{"formula": "α-cristobalite SiO2(101) with 4.9 Q³ silanols/nm²", "case": "C atom (in C13H17Hf; bonded to H, 2 C and Hf; one of 8 alike) of the adsorbed product of the step O-H* + Hf(MeCp)2Me(OMe) → O-Hf(MeCp)2Me* + MeOH, surface coverage 0.61 nm⁻²", "xc": "HSE06 ΔSCF on r²SCAN+rVV10 geometries", "remark": "its lab check passed, but had no case like this; the product may have lower forms", "core-level C 1s binding energy (from the vacuum level of the adsorbate-free surface, calibrated to one measured line) [eV]": 290.10}